First-principles data

We ran transition-state theory on ωB97M-V//r²SCAN+rVV10 on the reaction O-H* + InMe3 → O-InMe2* + CH4 (InMe3 = trimethylindium) on amorphous HfO₂ surface with an OH density of 6.7 nm⁻² (surface cell area 1.19 nm², p = 10 Pa) (remark: r2SCAN+rVV10 missed its lab check on sticking probabilities; one patch of a glass that a learned potential made) and found that its log10 of the net rate per site in s⁻¹ at 150 °C, for this reaction in the absence of competing ones is 4.3, its log10 of the net rate per site in s⁻¹ at 250 °C, for this reaction in the absence of competing ones is 3.9, its log10 of the net rate per site in s⁻¹ at 350 °C, for this reaction in the absence of competing ones is 3.2 and its log10 of the net rate per site in s⁻¹ at 450 °C, for this reaction in the absence of competing ones is 2.6.

We ran PBE0-D3(BJ)//ωB97X-D3(BJ) on the gas-phase dissociative electron attachment e⁻ + SeOF3 → SeF3 + O⁻ (remark: not checked against measurements) and found that its thermochemical threshold at 0 K is 1.29 eV.

When Se_O in IGZO (space group P2/m) (Ga and Zn ordered in rows, charge +4, on the O site with 1 Ga at 1.94 Å and 3 In at 2.21 to 2.23 Å, atom: Se with 2 O at 1.78 to 1.85 Å, 3 In at 2.52 to 3.09 Å, 1 Ga at 2.77 Å and 1 Zn at 2.83 Å, part of the defect) is calculated with HSE06 ΔSCF on r²SCAN geometries (remark: such values missed their lab check, which had only other elements), the Se 3d BE shift referenced to the selenium-on-oxygen defect with charge 0 is 4.91 eV.

When a Ga atom (neighbours O at 1.83, 1.83, 1.84 and 1.92 Å; nearest metal In at 2.93 Å) in a-In–Ga–Zn–O with cation ratio In:Ga:Zn = 4:1:1 (pristine, quenched model 4) is calculated with HSE06 ΔSCF on r²SCAN geometries (remark: not checked against measurements; a learned potential made the glass), the Ga 2p core-level binding energy shift relative to the Ga average in the defect-free film is 0.17 eV.

When SiH₃(NiPr₂) on the fully Si–CH₃ terminated Si(111) surface (associative (non-dissociative) adsorption at 0.87 nm⁻²) is calculated with r²SCAN+rVV10 (remark: not checked against measurements), the E_ad (negative values indicate attraction to the surface) is -0.42 eV.

We ran rev-vdW-DF2//r²SCAN+rVV10 on InMe3 adsorbed on amorphous SiO2 with 4.1 Si-CH3 per nm² (coverage 0.69 per nm², reacted: split into InC2H6 (on O) and CH3 (on Si), 1 In-C bond opened) (remark: not checked against measurements; one small patch, and a learned potential made the glass; other products may be lower) and found that its reaction energy for chemisorption from the gas, with reaction at the surface (negative = exothermic) is -1.48 eV.

We ran PBEsol on r²SCAN+rVV10 geometries on a vacant N site at the (213̄0)-oriented 180° domain wall in w-AlN (an IDB* broken by a kink at every 2.5 cells, which steps forward by shifting these kinks along, carrying one defect of charge +3 on every 82 Å² of wall) (remark: not checked against measurements; one structure has almost no gap; uncorrected for its images' field, which can attract the wall) and found that its barrier to the wall stepping through the defect in the more favorable direction is 0.476 eV, its migration barrier for the domain-wall step through the defect, harder direction is 0.482 eV, its highest overall energy barrier for domain-wall motion past the defect in the easier direction is 1.441 eV and its overall energy barrier for the domain wall to pass the defect, harder direction is 1.885 eV.

We ran RPBE//rev-vdW-DF2 on the elementary step MoO(OH)Br₂* + * → MoO₂Br₂* + H* on Mo(111) (remark: this method puts whole depositions too far uphill) and found that its ΔE_r (each adsorbed species calculated separately) is -0.94 eV.

When a vacuum-separated Hf₀.₅Zr₀.₅O₂ (010) slab containing 6 cation planes and constructed from the nonpolar orthorhombic structure (space group Pbcn) (indices based on a 4.9 × 5.7 × 5.2 Å unit cell, layered Hf/Zr ordering, 1 adsorbed H₂O per face, 26 Å² surface cell) is calculated with one-shot HSE06 on r²SCAN+rVV10 orbitals and geometries (remark: not checked against measurements; it may have no barrier to the lower form; sensitive to the arrangement of H; only metastable; the k-mesh can miss a band edge), the ionization energy of the surface with the higher vacuum level is 8.32 eV, the ionization energy of the surface with the lower vacuum level is 7.92 eV, the depth of the conduction band minimum below the higher of the two surface vacuum levels is 2.33 eV, the electron affinity χ at the face with the lower vacuum level is 1.94 eV and the calculated energy gap (counting any surface states) is 5.98 eV.

We ran scalar-relativistic r²SCAN on an isolated pair of neutral Cl and Cd atoms (lowest electronic state found, head-on collision, by centre-of-mass energy) (remark: not checked against measurements) and found that its minimum interatomic separation R_min in a collision at 1 eV is 1.829 Å, its minimum interatomic separation R_min in a collision at 3 eV is 1.736 Å, its minimum interatomic separation R_min in a collision at 10 eV is 1.557 Å, its minimum interatomic separation R_min in a collision at 30 eV is 1.327 Å, its minimum interatomic separation R_min in a collision at 100 eV is 1.041 Å and its minimum interatomic separation R_min in a collision at 300 eV is 0.806 Å.

We ran RPBE ΔSCF on r²SCAN+rVV10 geometries on a C atom (bonded to 3 H and C; one of 3 alike) of intact adsorbed AlEt3 on bare, unpassivated (110) NiAl (1.08 nm⁻² coverage) (remark: its lab check passed, but had no case like this; the hole is probably overscreened in this small cell; a charge-transfer final state, so the main line may lie higher) and found that its carbon 1s electron binding energy below the Fermi level after calibration against a single experimental peak is 284.52 eV.

We ran r²SCAN + T-matrix and Boltzmann transport on S_P in zinc-blende boron phosphide (space group F4̄3m) (+1 charge state, excluding phonon scattering by free carriers) (remark: this method missed its lab check on dopants that give free carriers) and found that its lattice thermal conductivity (LTC) with 1 × 10^17 defects/cm^3 at T = 300 K is 473 W/mK, its phonon thermal conductivity at 300 K and a defect density of 1 × 10¹⁸ cm⁻³ is 473 W/mK, its 300 K lattice thermal conductivity at a defect density of 1E19 cm-3 is 470 W/mK, its k_ph (300 K, defect conc. 1e20 cm⁻³) is 449 W/mK and its k_L (300 K, defect conc. 1e21 cm⁻³) is 335 W/mK.

When a surface Si atom (bonded to 3 N, and to C of the adsorbate; 0.1 Å below the adsorbate-free surface's top heavy atom) beside reacted SiMe3Cl (split into C3H8Si (on N and Si), H (on N) and Cl (on Si)) on pristine β-Si₃N₄(0001) (0.67 nm⁻² coverage) is calculated with PBEsol ΔSCF on r²SCAN+rVV10 geometries (remark: its lab check passed, but had no case like this; the surface is metastable, as it has a lower form; other products may be lower), the Si 2p3/2 core-level binding energy (CLBE, from the surface's pre-adsorption vacuum level, aligned to one measured peak) is 106.07 eV and the Si 2p3/2 chemical shift referenced to the substrate's own Si 2p3/2 line is -0.66 eV.

When the reaction SiClCH3* → CH3* + SiCl* on Ni(111) is calculated with harmonic transition-state theory on r²SCAN+rVV10//rev-vdW-DF2 (remark: the same calculation in rev-vdW-DF2 missed its lab check on barriers), the base-10 logarithm of the forward reaction rate constant in s⁻¹ at 200 °C is 2.8, the base-10 logarithm of the forward reaction rate constant in s⁻¹ at 300 °C is 4.5, the base-10 logarithm of the forward reaction rate constant in s⁻¹ at 400 °C is 5.6 and the log10 of the reverse rate constant in s⁻¹ at 300 °C, per site at unit coverages is 5.9.

When the dissociation of gaseous Zn(OH)₂ into Zn(OH) and OH is calculated with CCSD(T)//ωB97X-D3(BJ) (remark: not checked against measurements), the BDE(0 K) is 4.35 eV.

When Mn_Si in 4H-silicon carbide (space group P6₃mc) (4H polytype, charge +1, spin 1, on the hexagonal site of Si, about C3v symmetry, nucleus: C with 4 Si at 1.88 to 1.89 Å, 4.74 Å from the atom with the most spin, mean of 6 alike) is calculated with PBEsol on HSE06 geometries (remark: may be spin-contaminated), the isotropic ¹³C hyperfine coupling constant is 0.47 MHz, the anisotropic ¹³C HFC A_aniso (A∥ = A_iso + 2A_aniso) is -0.16 MHz and the spin-up minus spin-down electron count in the atom's Voronoi cell is -0.006 electrons.